DFT results

When Ag1 Ge1 Pd2 (space group Fm3̄m, cubic) is calculated with r²SCAN, the N(E) within ~0.2 eV of EF is 0.415 states/eV per atom and the mean Fermi velocity ⟨vF⟩ is 8.141 10⁵ m/s.
When As1 Cs3 (space group P6₃/mmc, hexagonal) is calculated with GGA-PBEsol, the calculated bandgap is 0.00 eV.
When FePtB (space group Fmmm) (on the lattice of FeCoB) is calculated with GGA-PBE, the mean NN distance is 2.131 angstrom and the mean Pt-site bond distance (CN = 15) is 2.476 angstrom.
We ran GGA-PBEsol on As1 Sb1 (space group P4/mmm, tetragonal) (remark: doubtful) and found that its mean Fermi velocity ⟨vF⟩ is 14.34 10⁵ m/s.
When ordered Si₁.₅Ge₀.₅C (space group Cmc2₁, orthorhombic) (P = 8 GPa) is calculated with GGA-PBEsol (remark: doubtful), the N(E) within ~0.4 eV of EF is 0.213 states/eV per atom.
When As3 B2 In1 (space group P6̄m2, hexagonal) (P = 1 GPa) is calculated with PBE+D3(BJ), the atomic volume is 17.9 A^3/atom.
When 2H-SiC (space group P63mc) (-2% uniaxial strain along [1-100]) is calculated with GGA-PBE, the lattice parameter a is 3.049 angstrom, the c is 5.081 angstrom, the mass density is 3.217 g/cm³, the mean NN distance is 1.873 angstrom, the shortest bond length from Si to its first coordination sphere is 1.873 angstrom and the distance from Si to its farthest first-shell neighbor is 1.905 angstrom. As measured, unstrained SiC (2H wurtzite, P63mc) has a density of 3.2 g/cm³ (single crystal, X-ray density, X-ray diffraction). As measured, unstrained SiC (2H, P63mc) has a = 3.08 Å (approximate value).
When F2 K1 P1 Pb2 (space group P6̄m2, hexagonal) (P = 2 GPa) is calculated with PW91, the atomic volume is 22.2 A^3/atom.
We ran GGA-PBE on GdN (space group Fm-3m) (-1% biaxial strain in the (110) plane) (remark: without LO-TO splitting) and found that its maximum zone-center phonon frequency (no LO-TO splitting) is 168 cm^-1.
We ran LDA on Ni1 Pd1 Pt2 (space group Pmmm, orthorhombic) (uniaxial [010] strain of -3.6%, laterally clamped) and found that its N(E) within ~0.2 eV of EF is 1.640 states/eV per atom, its mean Fermi velocity ⟨vF⟩ is 2.938 10⁵ m/s and its largest on-site spin moment is 0.000 Bohr magnetons.
When Au1 Ga1 Mg1 (space group P6̄2m, hexagonal) (-1% (112̄0) biaxial strain) is calculated with GGA-PBEsol, the calculated bandgap is 0.00 eV.
We ran PBE+SOC on ordered Hf₀.₅Zr₀.₂₅Ti₀.₂₅O₂ (space group C222, orthorhombic) and found that its effective mass of electrons is 0.94 m_0.
We ran PBE+D2 on ordered Mg₀.₅Cd₀.₂₅Zn₀.₂₅O (space group R3m, rhombohedral) and found that its calculated bandgap is 1.41 eV.
When Cr2 Hf1 N5 Ti2 (space group R3m, rhombohedral) is calculated with GGA-PBE, the mass density is 7.669 g/cm³, the mean NN distance is 2.115 angstrom, the lattice parameter a is 3.061 angstrom, the c is 35.89 angstrom and the mean Hf-site bond distance (CN = 6) is 2.204 angstrom.
When SnSi11 (space group Cm) is calculated with PET-OMAD-S (machine-learned potential), the lowest optical-branch frequency at the BZ center (negative for an imaginary mode) is 59.26 cm^-1.
We ran GGA-PBEsol on ordered Zr₀.₂₅Ti₀.₇₅Si (space group Pm, monoclinic) (+1.2% (001) biaxial strain) and found that its lattice parameter a is 5.117 angstrom, its lattice constant b is 3.706 angstrom, its c is 6.527 angstrom, its mass density is 4.658 g/cm³, its mean NN distance is 2.514 angstrom and its shortest bond length from Ti to its first coordination sphere is 2.559 angstrom.